According to r2SCAN+rVV10, SbOF (space group Pnma) has an electron effective mass of 0.63 m0.